Calculated properties

formula  symmetry  case  method  remark  result
Nb2PbSrO8  C2/m  -  HSE06  -  mass density 4.877 g/cm3; mean nearest-neighbor separation 1.905 Å; a 9.159 Å; b lattice parameter 6.085 Å; c 7.437 Å; angle between the a and c axes of the conventional cell 89.48 degrees
NbCaBa2O6  C2/m  -  PET-MAD-S 1.6 (machine-learned potential)  without LO-TO splitting  ω_max(Γ) 755 cm^-1
Ga5N2PSbAs  Cm  -  r²SCAN  without LO-TO splitting  ω_max(Γ) 556 cm^-1
AlTi2LaC  P4/mmm  -  PBEsol  -  elastic stiffness constant C33 217.8 GPa; elastic stiffness constant C44 26.49 GPa; VRH Poisson's ratio 0.287; vL (polycrystal) 5.925 km s⁻¹; transverse acoustic velocity vT in polycrystalline form 3.237 km s⁻¹; Debye temperature (elastic) 407.1 K
AuInSe2  C2  -  PBEsol  -  mean atomic volume 25.5 Å³ per atom
indium antimony telluride (In3SbTe2)  P-3m1  -  HSE06  doubtful: it includes the strain energy of another functional's geometry  formation enthalpy -0.26 eV per atom
Cu3Ni3Sn2  Fmmm  -3% biaxial strain in the (100) plane  HSE06  -  theoretical electronic band gap 0.00 eV
Bi6Y3Lu2La  C2/m  -  r²SCAN  -  mean atomic volume 31.9 Å³ per atom
Al2CuNiPt2Ti2  P-4m2  P = 5 GPa  r²SCAN  -  frequency of the lowest Γ-point optical mode (negative values denote imaginary frequencies) 35.76 cm^-1
HfGd3O  P-4m2  -  HSE12s  -  mean atomic volume 23.9 Å³ per atom
CdEu4Ba  P4/mmm  -  PBEsol  -  mean atomic volume 37.4 Å³ per atom
BiSn2Ga2Zn2Sb5  C2  -  r²SCAN+SOC  -  formation enthalpy -0.08 eV per atom